DFT results

Q: What does DFT (r2SCAN) give for HgMg4Se2Te3 (R3m, no. 160)?
A: The formation energy is -1.0 eV/atom.

Task: estimate the SevenNet-l3i5 (machine-learned potential) result for NbPdAl (I4mm, no. 107).
Answer: formation energy -0.5 eV/atom